DFT results

According to rev-vdW-DF2//r2SCAN+rVV10, SiH₄ on clean Si(100)-p(2×2) with buckled dimers (coverage 0.85 per nm², reacted: split into SiH3 (on Si) and H (on Si), 1 Si-H bond opened) (remark: the same calculation in r2SCAN+rVV10 missed its lab check; other products may be lower) has an adsorption energy with surface reaction, referenced to the gas-phase molecule (exothermic negative) of -1.77 eV.

According to r2SCAN+rVV10, the XeF₂/amorphous SiO₂ adsorption system, dried surface with strained, exposed silicon and 1.4 free OH per nm² (coverage 0.69 per nm², reacted: split into XeF (on O) and F (on Si), 1 Xe-F bond opened) (remark: this method missed its lab check; one small patch, and a learned potential made the glass; the surface is metastable, as it has a lower form; other products may be lower) has an adsorption energy with surface reaction, referenced to the gas-phase molecule (exothermic negative) of -3.37 eV.